Within DFT (r2SCAN), F1 Hf1 N1 [R-3m, #166] is found to have a V/N of 11.4 Å^3/atom. P-3m1 CaO2H2(0001) on I-42d CuGaS2(101) was studied in r2SCAN+rVV10 with HSE06 band edges, where its ΔE_v (film relative to the substrate) equals -1.54 eV and its ΔE_c (film relative to the substrate) equals 2.42 eV. an orthorhombic CaTiO3 (010)/TiO2 (112) [I41/amd] junction, coincidence cell 2 was studied in r2SCAN+rVV10, where its work of separation W_sep equals 1.40 J/m2, its shortest interfacial contact distance equals 1.92 Å and its interface dipole potential step ΔV equals -0.590 eV. a cubic HfO2 (111)/monoclinic V2O5 (001) junction was studied in r2SCAN+rVV10, where its work of separation W_sep equals 0.498 J/m2, its shortest interfacial contact distance equals 2.29 Å and its interface dipole potential step ΔV equals -0.108 eV. Al2 Re7 Zn1 [P4/mmm, #123] was studied in a learned potential, on a structure that the potential relaxed and DFT didn't, where its mean atomic volume of the structure optimised with a machine-learned potential and not with DFT equals 14.25 Å^3/atom, its MLFF formation energy E_form of the MLFF-optimised structure without DFT re-optimisation equals -0.063 eV per atom and its MLIP energy above competing phases (MLIP-relaxed structure, no DFT relaxation) equals 96 meV/atom. a tetragonal HfSiO4 (101)/rhombohedral MgB9N (01-15) junction was studied in r2SCAN+rVV10, where its work of separation W_sep equals 2.56 J/m2, its shortest interfacial contact distance equals 1.44 Å and its interface dipole potential step ΔV equals -1.09 eV. Within HSE06 with r2SCAN's spin-orbit shift, MoTeS on WS2 is found to have a calculated band gap of the bottom layer of 2.04 eV and a calculated band gap of the top layer of 1.49 eV. Within r2SCAN+rVV10 with HSE06 band edges, the cubic BaZrO3 (100)/cubic ZrOS (100) interface, coincidence cell 2 is found to have a ΔE_v (film relative to the substrate) of -1.50 eV and a ΔE_c (film relative to the substrate) of -0.308 eV. P4/nmm PrOBr(001) on P4/nmm BiOBr(001) was studied in r2SCAN+rVV10, where its work of separation W_sep equals 0.328 J/m2, its shortest interfacial contact distance equals 3.72 Å and its interface dipole potential step ΔV equals 0.115 eV. Within r2SCAN+rVV10, Fd-3m MgAl2O4(110) on P-4m2 AlGaAs2(112) [zincblende (110)] is found to have a work of separation W_sep of 1.39 J/m2, a shortest interfacial contact distance of 1.80 Å and an interface dipole potential step ΔV of -1.37 eV. Within r2SCAN+rVV10, a cubic KMgF3 (100)/orthorhombic SiS2 (110) junction, coincidence cell 2 is found to have a work of separation W_sep of 0.186 J/m2, a shortest interfacial contact distance of 2.82 Å and an interface dipole potential step ΔV of 0.0365 eV. a cubic Mo3Si (111)/trigonal CaZn2P2 (0001) junction was studied in r2SCAN+rVV10, where its shortest interfacial contact distance equals 2.47 Å and its interface dipole potential step ΔV equals -0.118 eV. monolayer Sb2Te3 on Mo(110) was studied in r2SCAN+rVV10 (remark: the sheet didn't stay whole), where its W_ad (unrelaxed) equals 2.09 J/m2, its vertical distance between the monolayer and the surface equals 2.41 Å, its contact work function equals 4.67 eV and its shift of the vacuum level caused by the 2D overlayer equals -0.330 eV. Within r2SCAN with HSE06 band edges, Ga2AsP (001) contacted by Hf (remark: this method failed a lab check: a barrier's change between two contacts on one III–V crystal; this method failed a lab check: a barrier's change between two nitrides or other such compounds on Si or Ge) is found to have an n-SBH of 0.800 eV and a p-SBH of 1.01 eV. Within a dielectric-dependent hybrid with spin–orbit coupling, the LaGaO3/NaSbO3 heterojunction, coherently strained to (001)-oriented SrTiO3 is found to have a ΔE_v (first layer relative to the second layer) of 0.654 eV, a calculated band gap of the first layer of 5.78 eV and a calculated band gap of the second layer of 3.31 eV. a cubic PbS (100)/tetragonal Ba2CaWO6 (110) junction was studied in r2SCAN+rVV10, where its work of separation W_sep equals 1.06 J/m2, its shortest interfacial contact distance equals 2.33 Å and its interface dipole potential step ΔV equals 2.11 eV. Within r2SCAN+rVV10, Co(0001) on Pb-ended PbTiO3(100) (tetragonal perovskite structure) is found to have an interface distance d_int of 2.30 Å. Within r2SCAN+rVV10, a cubic YP (100)/cubic CdO (100) junction is found to have a shortest interfacial contact distance of 2.25 Å and an interface dipole potential step ΔV of -0.0424 eV. a rhombohedral PdCoO2 (01-12)/hexagonal GaN (0001)A junction was studied in r2SCAN+rVV10 (remark: this method failed a lab check: work of separation), where its work of separation W_sep equals 1.99 J/m2. Within r2SCAN+rVV10 with HSE06 band edges, the monoclinic ZrS3 (001)/hexagonal Li3N (10-10) interface is found to have a ΔE_v (film relative to the substrate) of -1.21 eV and a ΔE_c (film relative to the substrate) of -1.25 eV. Within r2SCAN+rVV10 with HSE06 band edges, the orthorhombic AlGaN2 (100) [wurtzite (11-20)]/hexagonal ZnO (11-20) interface, coincidence cell 2 is found to have a ΔE_v (film relative to the substrate) of 0.464 eV and a ΔE_c (film relative to the substrate) of 2.33 eV. I4/mmm In(101) on Fm-3m K2Te(110), fit 2 was studied in r2SCAN+rVV10 with HSE06 band edges (remark: this method failed a lab check: a barrier's change between two metals on one substrate), where its n-SBH equals 0.954 eV and its p-SBH equals 1.83 eV. Al1 Be1 Cu1 S7 Si2 [P31, #144] was studied in DFT (r2SCAN), where its shear modulus of elasticity equals 27 GPa and its E equals 67 GPa. Within DFT (r2SCAN), Ta6CoB2 [P-62m] is found to have a formation energy of -0.23 eV per atom.